Calculated properties

LAK on r²SCAN geometries gives an O atom (bonded to 2 In and 1 Zn; 3.75 Å from the defect) at an O vacancy with one H 3.4 Å away (charge -1; as H on metal; the missing O was bonded to 1 In, 1 Ga and 2 Zn; the metals nearest to the vacant site are In at 1.4 Å, In at 2.1 Å, In at 2.1 Å, Zn at 3.0 Å and Ga at 3.4 Å) in a-In–Ga–Zn–O with cation ratio In:Ga:Zn = 4:2:3 (remark: such values missed their lab check; a learned potential made the glass; metals trap two of the electrons, and in HSE06 such forms are almost never as stable as charge +1) a NQCC C_Q for ¹⁷O of 4.90 MHz.